Compound & Space group & Theory & Remark & Total energy with respect to the P2/c structure [meV per atom] \\
\hline
HfTiTe4 & Imma & DFT (LDA) & doubtful: it includes the strain energy of another functional's geometry & 39.30 \\